| formula | space group | case | theory | remark | result |
|---|---|---|---|---|---|
| monoclinic hafnium oxide | - | Mn-for-Hf substitution, charge -1, spin 2, about C1 symmetry, nucleus: O with 3 Hf at 2.06 to 2.11 Å, 2.72 Å from the atom with the most spin | r²SCAN on HSE06 geometries | - | quadrupole coupling eQVzz/h of ¹⁷O 1.94 MHz; net spin on the atom (in its Voronoi cell) 0.017 electrons |
| alpha-quartz silica | - | complex formed by a Cu interstitial defect and an Al-for-Si substitution, charge +1, spin 1/2, about C1 symmetry, nucleus: O with 1 Si at 1.64 Å, 1 Al at 1.81 Å and 1 Cu at 1.86 Å, 1.86 Å from the atom with the most spin | r²SCAN on HSE06 geometries | - | quadrupole coupling eQVzz/h of ¹⁷O 4.80 MHz; net spin on the atom (in its Voronoi cell) 0.095 electrons |
| hafnon (hafnium silicate) | - | complex formed by a H interstitial defect and a H interstitial defect, charge -1, spin 1/2, about C2 symmetry, nucleus: O with 1 Si at 1.63 Å and 2 Hf at 2.16 to 2.22 Å, 2.4 Å from the atom with the most spin, mean of 2 alike | r²SCAN on HSE06 geometries | this charge is never the stable one | quadrupole coupling eQVzz/h of ¹⁷O -2.76 MHz; net spin on the atom (in its Voronoi cell) 0.024 electrons |
| alpha-alumina | - | Al vacancy, charge -1, spin 1, about C1 symmetry, nucleus: O with 3 Al at 1.87 to 1.94 Å, with the most spin, mean of 2 alike | r²SCAN on HSE06 geometries | - | quadrupole coupling eQVzz/h of ¹⁷O -11.2 MHz; net spin on the atom (in its Voronoi cell) 0.694 electrons |
| anatase titanium dioxide | No. 141 | Fe-for-Ti substitution, charge 0, spin 2, about D2d symmetry, nucleus: O with 3 Ti at 1.93 to 1.98 Å, 3.85 Å from the atom with the most spin, mean of 8 alike | r²SCAN on HSE06 geometries | - | quadrupole coupling eQVzz/h of ¹⁷O -1.05 MHz; net spin on the atom (in its Voronoi cell) 0.003 electrons |
| zinc oxide (ZnO) | - | Au-for-Zn substitution, charge +2, spin 1/2, about Cs symmetry, nucleus: O with 3 Zn at 2.01 to 2.03 Å and 1 Au at 2.31 Å, with the most spin | r²SCAN on HSE06 geometries | - | quadrupole coupling eQVzz/h of ¹⁷O -6.48 MHz; net spin on the atom (in its Voronoi cell) 0.390 electrons |
| monoclinic zirconia | - | O vacancy, charge +1, spin 1/2, on the O site with 3 Zr at a mean 2.09 Å, about C1 symmetry, nucleus: O with 4 Zr at 2.12 to 2.36 Å, 4.43 Å from the atom with the most spin | r²SCAN on HSE06 geometries | - | quadrupole coupling eQVzz/h of ¹⁷O -0.75 MHz; net spin on the atom (in its Voronoi cell) 0.060 electrons |
| ordered Hf0.5Zr0.5O2 | No. 7 | Fe-for-Hf substitution, polar orthorhombic phase, Hf and Zr in alternate (001) planes, charge +2, spin 2, about C1 symmetry, nucleus: O with 1 Fe at 1.79 Å, 1 Zr at 2.53 Å and 1 Hf at 2.78 Å, 1.79 Å from the atom with the most spin | PBEsol on HSE06 geometries | a lower, rearranged state exists; the ground state is unsure; the sign means little, as η is near 1 | quadrupole coupling eQVzz/h of ¹⁷O 4.98 MHz |
| IGZO (InGaZnO4) | No. 10 | F interstitial defect, Ga and Zn ordered in rows, charge +2, spin 3/2, about Cs symmetry, nucleus: O with 2 Ga at 1.84 to 2.09 Å and 1 Zn at 2.24 Å, 5.75 Å from the atom with the most spin, mean of 2 alike | r²SCAN on HSE06 geometries | - | quadrupole coupling eQVzz/h of ¹⁷O -6.59 MHz; net spin on the atom (in its Voronoi cell) 0.500 electrons |
| bixbyite indium oxide | No. 206 | Li-for-In substitution, charge -1, spin 1/2, on the In site with 6 O at a mean 2.19 Å, about C1 symmetry, nucleus: O with 4 In at 2.16 to 2.28 Å, 2.64 Å from the atom with the most spin | r²SCAN on HSE06 geometries | this charge is never the stable one | quadrupole coupling eQVzz/h of ¹⁷O -1.22 MHz; net spin on the atom (in its Voronoi cell) 0.111 electrons |
| sinoite (disilicon dinitride oxide) | - | Al-for-Si substitution, charge +1, spin 1, about C1 symmetry, nucleus: O with 2 Si at 1.61 to 1.64 Å, 2.71 Å from the atom with the most spin | r²SCAN on HSE06 geometries | - | quadrupole coupling eQVzz/h of ¹⁷O -5.04 MHz; net spin on the atom (in its Voronoi cell) 0.035 electrons |
| beta-gallium oxide | - | Mg-for-Ga substitution, charge +1, spin 1, on the Ga site with 6 O at a mean 2.00 Å, about C1 symmetry, nucleus: O with 2 Ga at 1.90 Å and 1 Mg at 2.07 Å, 3.0 Å from the atom with the most spin | r²SCAN on HSE06 geometries | - | quadrupole coupling eQVzz/h of ¹⁷O -5.25 MHz; net spin on the atom (in its Voronoi cell) 0.508 electrons |
| cubic yttrium oxide | No. 206 | O vacancy, charge -1, spin 1/2, about C1 symmetry, nucleus: O with 4 Y at 2.21 to 2.29 Å, 4.54 Å from the atom with the most spin | PBEsol on HSE06 geometries | the sign means little, as η is near 1 | quadrupole coupling eQVzz/h of ¹⁷O 1.05 MHz |
| antiferrodistortive strontium titanate | - | Al-for-Ti substitution, charge 0, spin 1/2, about C1 symmetry, nucleus: O with 1 Al at 1.90 Å, 1 Ti at 1.96 Å and 4 Sr at 2.75 to 2.78 Å, 2.61 Å from the atom with the most spin | DD-PBE0 on HSE06 geometries | this charge is never the stable one; some of the distortion may be the host's own; the sign means little, as η is near 1 | quadrupole coupling eQVzz/h of ¹⁷O 2.16 MHz |
| alpha-quartz GeO2 | P3121 | vacancy of O next to a vacancy of O, charge -1, spin 1/2, about C2 symmetry, nucleus: O with 2 Ge at 1.72 to 1.82 Å, 3.78 Å from the atom with the most spin, mean of 2 alike | r²SCAN on HSE06 geometries | - | quadrupole coupling eQVzz/h of ¹⁷O -7.66 MHz; net spin on the atom (in its Voronoi cell) 0.024 electrons |